transition-state theory on ωB97M-V//r2SCAN+rVV10 run on amorphous SiO₂ with 4.1 OH per 100 Å² of surface, (cyclopentadienyl)tris(dimethylamido)hafnium adsorbed on a full inhibitor layer of trimethoxy(phenyl)silane (bound by SiPh(OMe)3 + H* → SiC8H11O2* + CH4O; 2.1 per nm²), 10 Pa gas pressure, 1.45 nm² cell (remark: not checked against measurements; one patch of a glass that a learned potential made; the slab has a lower form; with estimated vibrations) finished: log10 of the equilibrium fractional coverage of the molecular (non-dissociated) precursor state at 250 °C, ignoring its reactions = -7.7
transition-state theory on r2SCAN+rVV10 run on bare W(110) surface, tetrakis(dimethylamido)hafnium adsorbed on a full inhibitor layer of thiophene (bound by thiophene → C4H4S*; 2.7 per nm²), 10 Pa gas pressure, 1.48 nm² cell (remark: not checked against measurements; with estimated vibrations) finished: log10 of the equilibrium fractional coverage of the molecular (non-dissociated) precursor state at 250 °C, ignoring its reactions = -6.6
transition-state theory on r2SCAN+rVV10 run on amorphous Si3N4 with 4.3 NH2 and 4.3 NH per nm², (cyclopentadienyl)tris(dimethylamido)hafnium adsorbed on a full inhibitor layer of 1,2,4-triazole (bound by triazole + NH2* → C2H2N3* + NH3; 3.4 per nm²), 1.16 nm² cell, gas at 10 Pa (remark: not checked against measurements; one patch of a glass that a learned potential made; the slab has a lower form; with estimated vibrations) finished: log10 of the equilibrium fractional coverage of the molecular (non-dissociated) precursor state at 250 °C, ignoring its reactions = -9.2